HSE06 on r2SCAN geometries predicts that interstitial Zn at the Al core of the 30° Shockley partial in AlSb (space group F-43m) (Burgers vector 1/6⟨112⟩, line along ⟨110⟩, glide plane (111), core structure: glide set, with its core atoms paired along the line, one defect per 17.5 Å of line) (remark: the same calculation in r2SCAN missed its lab check in Si) has a defect–dislocation interaction energy, attraction counted as positive, Fermi energy 0.28 eV above the valence band edge of 1.18 eV and a defect–dislocation interaction energy, attraction counted as positive, Fermi energy 1.35 eV above the valence band edge of 0.54 eV.
r2SCAN+rVV10 gives a Sb atom (in ClHSSb; bonded to Cl and S, and to O of the surface) of the adsorbed product of the step O-SbCl2* + H2S → O-SbCl(SH)* + HCl (earlier: SbCl3 binds at O-H and loses Cl as HCl) on α-cristobalite SiO2(101) with 4.9 single silanols per nm² (coverage 0.61 per nm²) (remark: the product may have lower forms) a r(Sb-Cl) of 2.36 Å, a r(Sb-S) of 2.43 Å, a length of the Sb-O bond to the substrate of 1.96 Å and a height above the topmost non-hydrogen atom of the adsorbate-free surface of 1.3 Å.
HSE06 (partly with r2SCAN force constants) + T-matrix and Boltzmann transport predicts that Ru at the Si position in 4H-silicon carbide (4H polytype, Si(h) site, q = +1, 1 unpaired electron, no phonon-carrier scattering, defect concentration 1×10²⁰ cm⁻³, directionally averaged) (remark: the same calculation in r2SCAN missed its lab check on dopants that give free carriers; the defect's scattering is probably a little low; leaves out scattering by the defect's spin or reorientation; rough, as its electronic state depends on the k-points; the force constants are rough) has a phonon thermal conductivity at 300 K with defect-induced force-constant changes but no mass difference of 318 W/(m·K).
r2SCAN ΔSCF on r2SCAN+rVV10 geometries predicts that a surface Hf atom (bonded to 4 O and 4 F; 2.4 Å below the adsorbate-free surface's top heavy atom) beside reacted AlHMe2 (split into CH3Al (on F) and CH4 (with no bond to the surface)) on HfO2(-111) (monoclinic, fluorinated, F coverage 18.3 nm⁻²) (surface coverage 0.76 nm⁻²) (remark: its lab check passed, but had no case like this; the surface is metastable, as it has a lower form; other products may be lower; less sure, as electrons probably drifted into a level that the hole pulls down; less sure for a transition metal in a compound) has a Hf 4f7/2 binding energy shift relative to the substrate peak of -0.86 eV and a Hf 4f7/2 XPS shift due to final-state effects, measured from the substrate's own peak of -0.71 eV.
rev-vdW-DF2 on r2SCAN+rVV10 geometries gives the reaction B-O + H2 → B-H + H-O of one molecule with one B-O bond in borosilicate glass with four B to 15 Si (modelled as Si30B8O72) (lowest found in a search over such bonds) (remark: barely checked against measurements; the glass is a bond-switching model; probably about 0.2 eV too low, to judge by coupled cluster on molecules) a transition state energy ETS (referenced to the free gas and pristine glass) of 1.76 eV.
r2SCAN+rVV10 gives the reaction Al-O + H2 → Al-H + H-O of one molecule with one Al-O bond in glassy HfAl2O5 (for the bond with the lowest-lying transition state identified) (remark: barely checked against measurements; a learned potential made the glass; probably about 0.2 eV too low, to judge by coupled cluster on molecules; the search is unsure in glasses with a metal) an Ea (from the molecule's lowest state next to the bond) of 0.20 eV.
r2SCAN meta-GGA predicts that interstitial-type O defect near the boundary of non-crystalline HfO2 on non-crystalline InGaZn4O7 (inside the amorphous HfO2 film, 2.4 Å off interface 1, +2 state bonded to 3 hafnium and 1 oxygen, -2 state bonded to 4 hafnium) (remark: one site in one model; the glass itself may hold the carrier; includes a wider rearrangement of the stack; the defect moves or rebonds away from this site; not converged with the cell's size; the same calculation in HSE06 missed its lab check) has a defect level (0/-2) above EV of a-InGaZn4O7 of 1.20 eV.
r2SCAN meta-GGA predicts that a Zn atom (neighbours O at 1.88, 1.99 and 2.00 Å; H at 1.68 Å; nearest metal Zn at 2.80 Å; 1.68 Å from the defect) at an O vacancy with two H 4.3 Å away (charge 0; as two H on metals; the missing O was bonded to 4 In; the metals nearest to the vacant site are In at 2.2 Å, In at 2.7 Å, In at 2.7 Å, In at 2.9 Å and Zn at 3.0 Å) in amorphous ternary oxide containing indium and zinc in a mole ratio of 1 to 2 (remark: not checked against measurements; a learned potential made the glass; includes a lasting rearrangement of the glass; with the core hole its sign may differ) has an initial-state Zn 1s core-level shift (CLS) from the mean Zn binding energy in the defect-free film of 0.30 eV and a defect-induced initial-state shift in the Zn 1s binding energy of the same atom of 0.00 eV.
r2SCAN+rVV10 predicts that Ge at the Mg position in tetragonal MgZnSe2 (space group P-4m2) (alloy with ordered site occupancies) has a number of unpaired electrons per defect of charge +2 of 0.0, a number of unpaired electrons per defect of charge +1 of 1, a number of unpaired electrons per defect of charge 0 of 0.0 and a Ge site-projected magnetic moment inside the PAW augmentation sphere, defect charge +1 of 0.17 μ_B.
binary-encounter-Bethe (BEB) theory on G0W0 levels//ωB97X-D3(BJ) gives gaseous SbHMe2 (name: hydridodimethylantimony) (remark: not checked against measurements) a total electron ionization cross section at 10 eV of 0.296 Å², a total electron ionization cross section at 12 eV of 1.05 Å², a total electron ionization cross section at 15 eV of 2.59 Å², a total electron ionization cross section at 20 eV of 5.57 Å², a total electron ionization cross section at 30 eV of 9.36 Å² and a total electron ionization cross section at 50 eV of 11.8 Å².
r2SCAN + T-matrix and Boltzmann transport predicts that Sr on Si's site in diamond cubic Si (space group Fd-3m) (charge +1, 1 unpaired electron, Sr relaxed off the site, no free-carrier scattering, 1e20 defects/cm³) (remark: this method missed its lab check on dopants that give free carriers; leaves out scattering by the defect's spin or reorientation; rough, as its spin state depends on the k-points; rough, as an atom is too loosely held to be harmonic) has an avg. phonon-defect scattering rate (ΔIFC only, f = 1 THz) of 0.77 ns⁻¹, an avg. phonon-defect scattering rate (ΔIFC only, f = 1.5 THz) of 84 ns⁻¹, an avg. phonon-defect scattering rate (ΔIFC only, f = 2 THz) of 24 ns⁻¹, an avg. phonon-defect scattering rate (ΔIFC only, f = 3 THz) of 150 ns⁻¹, an avg. phonon-defect scattering rate (ΔIFC only, f = 4 THz) of 200 ns⁻¹ and an avg. phonon-defect scattering rate (ΔIFC only, f = 6 THz) of 190 ns⁻¹.
HSE06 on r2SCAN geometries predicts that an O atom (bonded to 3 Zn; to 1 Ga and 3 Zn without the defect; 2.64 Å from the defect) at interstitial H (charge -1; as a hydroxyl; nearest metals Zn at 2.4 Å, Ga at 2.4 Å, In at 2.6 Å, In at 2.8 Å and Zn at 3.0 Å) in amorphous 2:1:3 indium-gallium-zinc oxide (remark: such values missed their lab check; a learned potential made the glass; metals trap two of the electrons, and in HSE06 such forms are almost never as stable as charge +1) has a NQCC C_Q for ¹⁷O of 5.98 MHz.